Calculated properties

| Formula | Symmetry | System | Method | Remark | Result |
|---|---|---|---|---|---|
| diamond-cubic germanium | Fd-3m, no. 227 | substitutional gallium impurity neighboring a monovacancy, at the measured lattice, charge -3, atom: Ge with 1 Ga at 2.42 Å and 3 Ge at 2.44 to 2.47 Å, 2.4 Å from the defect | r2SCAN meta-GGA | - | ground-state Bader charge of Ge -0.12 e; shift in the QTAIM atomic charge of Ge from its value in the defect-free crystal -0.12 e |
| Ge_i in amorphous TaC | - | seeded in the largest open-volume sites and relaxed, site-averaged | r2SCAN meta-GGA | a learned potential made the glass | Bader charge of Ge at rest -0.05 e; Bader volume of Ge at rest 16.0 Å^3; magnetic moment of Ge at rest 0 Bohr magnetons; nearest-neighbor distance of Ge in the relaxed structure 2.08 angstrom |
| bare Si0.5Ge0.5(100), with buckled dimers (p(2×2)) | - | surface Ge atom (bonded to 3 Si, and to C of the adsorbate; 0.5 Å below the adsorbate-free surface's top heavy atom) beside intact adsorbed RuCp2, coverage 0.82 per nm² | r2SCAN on r2SCAN+rVV10 geometries | one random arrangement of the alloy; partly dissociated, with a bond stretched by over 18% | Bader charge on Ge in the ground state 0.04 e; Bader charge on core-ionised Ge, counting the hole's positive charge -0.55 e |
| one Ge interstitial in porous carbon-doped oxide (SiCOH) with a methyl-to-Si ratio of 2/3 | - | charge q = 0, average of all cells | r2SCAN meta-GGA | the glass is a bond-switching model | QTAIM charge of Ge at the start of migration 1.25 e; net magnetic moment (spin) before the hop 0.0 Bohr magnetons; shortest interatomic distance to Ge in the initial state of migration 1.55 angstrom; network deformation energy of the glass in the initial configuration of the diffusion hop 8.04 eV |